HSE06 hybrid DFT run on CTi2V (#194) finished: electronic density of states near the Fermi level (within about 0.2 eV) = 0.710 states/eV per atom
GGA-PBEsol run on F6PbTi (#225), +3% uniaxial strain along [001] finished: direction-averaged optical dielectric constant = 2.491, zero-frequency electronic refractive index (directional average) = 1.578, lowest Γ-point phonon frequency excluding acoustic modes (imaginary reported as negative) = -31.53 cm-1
DFT-LDA run on Au2HfMgSi2 (#187) finished: computed band gap = 0.0 eV
GGA-PBEsol run on AgORb5STe (#99) (remark: doubtful) finished: mh* (harmonic average over directions) = 2.516 mₑ